cubic FePb2H6 (Fm-3m, #225) by optPBE-vdW (remark: doubtful: it includes the strain energy of another functional's geometry) => enthalpy of formation 0.20 eV/atom
Ta2W3Mo2 (R-3m) by PET-OMat-S (machine-learned potential) => enthalpy of formation -0.12 eV/atom
LiCd2GaSe3S (P1) by PET-OMat-S+D3(BJ) (machine-learned potential) => enthalpy of formation -0.75 eV/atom
trigonal Pb2SeTe (P-3m1, #164) by r²SCAN => enthalpy of formation -0.45 eV/atom
tetragonal In2Co2Rh4BC (I4/mmm, #139) by HSE06 (remark: doubtful: it includes the strain energy of another functional's geometry) => enthalpy of formation -0.35 eV/atom
cubic NiPtBa2O6 (Fm-3m, #225) by r²SCAN => enthalpy of formation -1.74 eV/atom
orthorhombic ZrNbLa4O10 (Amm2, #38) by LDA (remark: doubtful: it includes the strain energy of another functional's geometry) => enthalpy of formation -3.52 eV/atom
triclinic SnGe2C3Si2 (P1, #1) by SCAN (remark: doubtful: it includes the strain energy of another functional's geometry) => enthalpy of formation 0.39 eV/atom
trigonal AgNi2Mg6 (P-3m1, #164) by LDA (remark: doubtful: it includes the strain energy of another functional's geometry) => enthalpy of formation -0.05 eV/atom
monoclinic Au4Ti (C2/m, #12) by RPA@r²SCAN => enthalpy of formation -0.23 eV/atom
In3GaAl2As6 (C222) by SevenNet-l3i5 (machine-learned potential) => enthalpy of formation -0.34 eV/atom
monoclinic SnCdAg2STe3 (Cm, #8), Cm ordered phase, 50% dissimilar pairs by MS-B86bl (remark: doubtful: it includes the strain energy of another functional's geometry) => enthalpy of formation -0.21 eV/atom
LaLuAl2O6 (P-3m1) by MACE-MPA-0 (machine-learned potential) => enthalpy of formation -3.33 eV/atom
trigonal Ti2WSe6 (P-31m, #162) by r²SCAN => enthalpy of formation -0.84 eV/atom
trigonal ReMo2S4Se2 (P3m1, #156) by HSE06+D3(BJ) (remark: doubtful: it includes the strain energy of another functional's geometry) => enthalpy of formation -0.68 eV/atom
tetragonal TiBaO3 (I4/m, #87) by r²SCAN => enthalpy of formation -3.29 eV/atom [measured: TiBaO3 (P4mm): formation enthalpy = -1659.8 kJ/mol (298 K)]